Computed values

## TiPt3S3Te4Se in Cm, No. 8
rev-vdW-DF2 results
density of electronic states g(E) within roughly 0.4 eV on either side of the Fermi level: 0.313 states/eV per atom

## PtSiGe in P4/nmm, No. 129
DFT (r2SCAN) results
density of electronic states g(E) within roughly 0.4 eV on either side of the Fermi level: 0.298 states/eV per atom

## Pd6CuAuIn2 intermetallic in P-1, No. 2, (001) in-plane biaxial strain of -1.6%
HSEsol+SOC results
density of electronic states g(E) within roughly 0.4 eV on either side of the Fermi level: 0.275 states/eV per atom

## Pd7Ni intermetallic in Fm-3m, No. 225, ferromagnetically ordered
DFT (r2SCAN) results
density of electronic states g(E) within roughly 0.4 eV on either side of the Fermi level: 1.407 states/eV per atom
degree of spin polarisation around EF: -47.51 %
largest single-site spin moment (m_max): 1.074 Bohr magnetons

## HfPt6Ge6 in P6/mmm
LDA (VWN) results
density of electronic states g(E) within roughly 0.4 eV on either side of the Fermi level: 0.582 states/eV per atom

## zirconium cobalt silicide (ZrCoSi) in Pnma, No. 62, (100) in-plane biaxial strain of -1.5%
r2SCAN+SOC results
density of electronic states g(E) within roughly 0.4 eV on either side of the Fermi level: 0.639 states/eV per atom

## Y6Ir3CoNi2Zn3 in Imm2, No. 44, [001] axis strained uniaxially by -0.75%
DFT (r2SCAN) results
density of electronic states g(E) within roughly 0.4 eV on either side of the Fermi level: 0.617 states/eV per atom

## zirconium molybdenum tin sulfide (ZrMoSn2S8) in C2/m, No. 12, +2.4% [100] uniaxial strain, lateral dimensions fixed
DFT (PBEsol) results
density of electronic states g(E) within roughly 0.4 eV on either side of the Fermi level: 0.468 states/eV per atom
E_strain: 2.802 meV atom⁻¹
applied uniaxial stress (σ > 0 for tension): 1.881 GPa

## hafnium tin oxide (Hf3SnO2) in C2/m, No. 12
r2SCAN+D3(BJ) results
density of electronic states g(E) within roughly 0.4 eV on either side of the Fermi level: 0.353 states/eV per atom

## strontium palladium oxide (SrPd4O8) in R-3m, No. 166
AM05 results
remark: doubtful: the average over energy may be far from the value at the Fermi level itself, and can even change the other way
density of electronic states g(E) within roughly 0.4 eV on either side of the Fermi level: 0.800 states/eV per atom

## barium copper bismuth arsenide (Ba2Cu2BiAs) in P-6m2, No. 187, under an applied pressure of 0.5 GPa
BLYP results
density of electronic states g(E) within roughly 0.4 eV on either side of the Fermi level: 0.184 states/eV per atom

## Zr3Co3Zn2Hg intermetallic in Amm2, No. 38, (001) in-plane biaxial strain of -1.5%
DFT (PBEsol) results
density of electronic states g(E) within roughly 0.4 eV on either side of the Fermi level: 0.853 states/eV per atom
degree of spin polarisation around EF: -3.26 %
largest single-site spin moment (m_max): 0.359 Bohr magnetons
E_strain: 3.651 meV atom⁻¹
half-trace of the in-plane stress tensor (compression negative): -2.499 GPa